- bare (111)-oriented copper surface, surface Cu atom (bonded to 9 Cu, and to Cl of the adsorbate; level with the adsorbate-free surface's top heavy atom; one of 6 alike) beside the adsorbed product of the step WCl4* → WCl3* + Cl* (earlier: WCl5 dissociates at its bond to Cl), coverage 1.14 per nm²: r2SCAN on r2SCAN+rVV10 geometries (remark: the product may have lower forms) ground-state QTAIM charge of Cu 0.15 e, Bader charge on core-ionised Cu, counting the hole's positive charge 0.65 e, highest minus lowest initial-state Cu 2p3/2 core-level shift (CLS) among like atoms 0.07 eV